| formula | system | theory | remark | result |
|---|---|---|---|---|
| otherwise Cl-covered Si(001) with a (2×1) reconstruction | reaction AsH3(g) → AsH2* + H* (dissociative adsorption) at the two atoms of one dimer (bare Si and bare Si), lateral cell area of 2.36 nm² | transition-state theory on r2SCAN+rVV10 | this method missed its lab check on barriers | log10 of the rate constant of crossing the barrier in s⁻¹ (from the adsorbed state, 400 °C) 9.2; log10 of the rate constant of crossing the barrier in s⁻¹ (from the adsorbed state, 600 °C) 10.0; log10 of the rate constant of crossing the barrier in s⁻¹ (from the adsorbed state, 800 °C) 10.5; log10 of the rate constant of crossing the barrier in s⁻¹ (from the adsorbed state, 1000 °C) 10.9 |
| alpha-cristobalite SiO₂ (101) surface, single silanol coverage 4.9 /nm² | reaction O-BCl2* + H2O + H2O → O-BCl(OH)* + HCl + H2O (co-reactant's ligand exchange; following O-H* + BCl3 → O-BCl2* + HCl; the grafted B is bonded to one O of the surface), lateral cell area of 1.63 nm² | transition-state theory on ωB97M-V//r2SCAN+rVV10 | r2SCAN+rVV10 missed its lab check on barriers; the products lie above the transition state | log10 of the rate constant of crossing the barrier in s⁻¹ (from the adsorbed state, 100 °C) 8.9; log10 of the rate constant of crossing the barrier in s⁻¹ (from the adsorbed state, 200 °C) 9.7; log10 of the rate constant of crossing the barrier in s⁻¹ (from the adsorbed state, 300 °C) 10.3; log10 of the rate constant of crossing the barrier in s⁻¹ (from the adsorbed state, 400 °C) 10.7 |